C12H12F4O8Zn (space group P-1) was studied in HSE, where its calculated lowest direct bandgap equals 4.35 eV and its calculated energy gap including spin-orbit interaction equals 4.33 eV.
Sr2FeCuSn4 (space group Amm2) was studied in r²SCAN, where its calculated E$_g$ equals 0.00 eV.